Sr2Pd3ZnSi4 (space group C222), Ga substituting for Si (site 3 of 3), 1 in 12 by DFT-HSE06 → mean density of states in a window of roughly ±0.4 eV centred on EF 0.329 states/eV per atom
BaPd6Si4 (space group P-6m2, #187), In on the Si site (InSi) (8-fold site), on 1 of 12 sublattice sites by DFT-PBEsol → mean density of states in a window of roughly ±0.4 eV centred on EF 0.422 states/eV per atom
CoNi3CuAl5 (space group P4mm, #99), neutral Ni monovacancy (VNi) (site 2 of 3), cell size N_atoms = 40 by DFT-r2SCAN → mean density of states in a window of roughly ±0.4 eV centred on EF 0.342 states/eV per atom, degree of spin polarisation around EF 1.70 %, total spin magnetic moment of the cell 2.875 μ_B, highest spin moment of any atom 0.860 μ_B
D022 VPd3, Mo on the vanadium site (Mo_V), on 1 of 8 sublattice sites by r2SCAN+D3(BJ)-ATM → mean density of states in a window of roughly ±0.4 eV centred on EF 0.843 states/eV per atom, degree of spin polarisation around EF 36.07 %, highest spin moment of any atom 1.644 μ_B
ZrNbTe4 (space group P-3m1, #164), neutral Te-on-Nb antisite (TeNb), cell size N_atoms = 24 by optB88-vdW → mean density of states in a window of roughly ±0.4 eV centred on EF 0.535 states/eV per atom
Y3AlN (space group Cmcm), neutral Y vacancy (15-fold site), 30-atom cell by DFT-HSE06 → mean density of states in a window of roughly ±0.4 eV centred on EF 0.486 states/eV per atom
NpSbSe (space group P4/nmm) by DFT-r2SCAN → mean density of states in a window of roughly ±0.4 eV centred on EF 0.458 states/eV per atom, degree of spin polarisation around EF 68.22 %, highest spin moment of any atom 3.849 μ_B
CaCo3V4O12 (space group Im-3, #204), N on the O site (N_O), on 1 of 24 sublattice sites by DFT-HSE06 (remark: doubtful: the cell isn't fully relaxed) → mean density of states in a window of roughly ±0.4 eV centred on EF 0.004 states/eV per atom, total spin magnetic moment of the cell 17 μ_B, highest spin moment of any atom 2.661 μ_B
α-SnO (space group P4/nmm), Ti substituting for Sn, 1 in 16 by DFT-r2SCAN → mean density of states in a window of roughly ±0.4 eV centred on EF 0.137 states/eV per atom, degree of spin polarisation around EF 8.77 %, total spin magnetic moment of the cell 0.933 μ_B, highest spin moment of any atom 0.461 μ_B
Pd2Au5Zn (space group Pbam, #55), neutral Au-on-Pd antisite (AuPd), cell size N_atoms = 32 by DFT-PBEsol → mean density of states in a window of roughly ±0.4 eV centred on EF 0.273 states/eV per atom
Ba8Rh3Ag (space group R-3m, #166), neutral Ba monovacancy (VBa) (next to 3 Rh), cell size N_atoms = 24 by r2SCAN+SOC → mean density of states in a window of roughly ±0.4 eV centred on EF 0.658 states/eV per atom
CaMnIn5 (space group P4/mmm, #123), neutral Ca monovacancy (VCa), cell size N_atoms = 28 by DFT-PBEsol → mean density of states in a window of roughly ±0.4 eV centred on EF 0.526 states/eV per atom, total spin magnetic moment of the cell 0.000 μ_B, highest spin moment of any atom 3.362 μ_B
hexagonal close-packed Ru, substitutional Ag impurity (AgRu), x_Ag = 2.78% by DFT (LDA) → mean density of states in a window of roughly ±0.4 eV centred on EF 0.804 states/eV per atom
CaSc2In9 (space group P4/mmm, #123), neutral Ca-on-Sc antisite (CaSc), cell size N_atoms = 24 by DFT-HSE06 → mean density of states in a window of roughly ±0.4 eV centred on EF 0.397 states/eV per atom
HfNbNiGe2 (space group C2/m, #12), Cu on the Ni site (CuNi), on 1 of 6 sublattice sites by DFT-r2SCAN → mean density of states in a window of roughly ±0.4 eV centred on EF 0.454 states/eV per atom
Pd8ZnIn2 (space group C2/m) by DFT-PBEsol → mean density of states in a window of roughly ±0.4 eV centred on EF 0.504 states/eV per atom, VRH shear modulus G 48.78 GPa, polycrystalline Young's modulus (Hill) 133.5 GPa, Poisson's ratio (Hill) 0.368, isotropic aggregate VP 4.550 km/s, transverse sound velocity vt of the polycrystalline aggregate 2.077 km/s
ZrNb2MoS8 (space group P3m1, #156) by mBEEF (remark: doubtful: a missing or small moment may come from starting with too little spin, or none) → mean density of states in a window of roughly ±0.4 eV centred on EF 0.311 states/eV per atom, degree of spin polarisation around EF -16.36 %, highest spin moment of any atom 0.633 μ_B
Ti2Te (space group I4/mmm, #139) by r2SCAN+SOC → mean density of states in a window of roughly ±0.4 eV centred on EF 0.806 states/eV per atom
Pd2SnP (space group Pnma), S substituting for P, 1 in 8 by DFT-HSE06 → mean density of states in a window of roughly ±0.4 eV centred on EF 0.241 states/eV per atom
Ta4MoSi3C8 (space group P3m1, #156) by DFT (LDA) → mean density of states in a window of roughly ±0.4 eV centred on EF 0.435 states/eV per atom
Zr4Ru7Ge6 (space group Im-3m, #229), Pb on the Ge site (PbGe), on 1 of 12 sublattice sites by DFT-PBEsol → mean density of states in a window of roughly ±0.4 eV centred on EF 0.575 states/eV per atom
Zr8ZnCd3O2 (space group P1, #1) by r2SCAN+D3(BJ)-ATM → mean density of states in a window of roughly ±0.4 eV centred on EF 0.747 states/eV per atom
ZrRhAu (space group I4mm, #107) by DFT-r2SCAN → mean density of states in a window of roughly ±0.4 eV centred on EF 0.539 states/eV per atom
Hf2ZrNbN4 (space group P-6m2, #187), W on the Zr site (WZr), on 1 of 4 sublattice sites by HSEsol → mean density of states in a window of roughly ±0.4 eV centred on EF 0.280 states/eV per atom